DFT-PBE predicts that TaTi in No. 65 has an electronic density of states near the Fermi level (within about 0.2 eV) of 1.821 states/eV per atom and a ⟨vF⟩ of 3.463 10⁵ m/s.